crystal	symmetry	case	experimental value	method	specific surface energy [J m⁻²]
orthorhombic ScRhGa₂	Cmcm, no. 63	(010) surface, Sc termination above 2 Ga	-	r2SCAN meta-GGA	1.27
orthorhombic Tb₃GaO₆	Cmc2₁, no. 36	(110) surface, O termination above Tb	-	r2SCAN meta-GGA	1.14
monoclinic CaCo₃(P₂O₇)₂	P2₁/c, no. 14	(100) surface, O (out of PO) termination above a half-occupied layer of Ca, P (out of PO) and O	-	r2SCAN+U	0.75
tetragonal SrCaGa₂N₂	P4mm, no. 99	(100) surface, a half-occupied layer of CaGaN termination above SrGaN	-	r2SCAN meta-GGA	0.87
monoclinic Y₂Mo₂C₃	C2/m, no. 12	(311̄) surface, Mo termination above Y₂C₃	-	r2SCAN meta-GGA	1.61
orthorhombic Y₂Co₂In	Cmmm, no. 65	(001) surface, a half-occupied layer of Y termination above Co₂In	-	r2SCAN meta-GGA	1.55
monoclinic Ba₆IrO₂	C2/c, no. 15	(100) surface, 2 Ba termination above Ba	-	r2SCAN+rVV10	0.23
VRh	P4/mmm	(101) surface, ending in VRh over VRh	-	r2SCAN meta-GGA	2.51
Sc2CuAu3	P4mm	(110) surface, ending in Sc2CuAu3 over Sc2CuAu3	-	r2SCAN meta-GGA	1.23
tetragonal Ba₂Cu₃AuSb₄	P4̄m2, no. 115	(112) surface, CuSb termination above Ba₂CuAuSb₂	-	r2SCAN meta-GGA	0.55
monoclinic PdSe₂O₅	C2/c, no. 15	(100) surface, Se termination above 2 O	-	r2SCAN+rVV10	0.22
triclinic Te₂O₃F₂	P1̄, no. 2	(001) surface, F termination above OF	-	r2SCAN+rVV10	0.30
Ta5GeB2	I4/mcm	(101) surface, ending in half a plane of Ta over Ta and B	-	r2SCAN meta-GGA	3.42
tetragonal AgCd₂GaSe₄	I4̄2m, no. 121	(001) surface, a half-occupied layer of Cd termination above 2 Se	-	r2SCAN+rVV10	0.55
orthorhombic BiCuSF₂	Cmcm, no. 63	(100) surface, BiCuSF₂ termination above BiCuSF₂	-	r2SCAN meta-GGA	0.39
InAs	-	(100) surface, a half-occupied layer of In termination above As	InAs (F-43m): surface energy 0.43 J/m² (single crystal, (110) face, indentation)	r2SCAN+rVV10	0.86